compound; symmetry; system; functional; V/N [Å3/atom]
trigonal ordered SnZn0.5Cd0.5Te2; P3m1; (0001) biaxial strain, ε = +2%; r²SCAN+rVV10; 35.7